Crystal & Space group & Method & Elastic shear modulus [GPa] & E [GPa] \\
\hline
Ce1 O8 Pd6 & Pm-3 & DFT-r2SCAN & 45 & 124 \\